Computed values

formula  system  theory  remark  core-level Ir 4f7/2 binding energy (from the Fermi level, calibrated to one measured line) [eV]  core-level Ir 4f7/2 binding-energy shift (relative to the substrate's own line) [eV]  initial-state part of the Ir 4f7/2 shift (relative to the substrate's own line) [eV]  final-state (screening) part of the Ir 4f7/2 shift (relative to the substrate's own line) [eV]
bare Ir(111)  surface Ir atom (bonded to 9 Ir, and to O of the adsorbate; level with the adsorbate-free surface's top heavy atom; one of 2 alike) beside intact adsorbed acetylacetone (enol), coverage 0.98 per nm²  r2SCAN ΔSCF on r2SCAN+rVV10 geometries  its lab check passed, but had no case like this  60.49  -0.32  -0.31  -0.01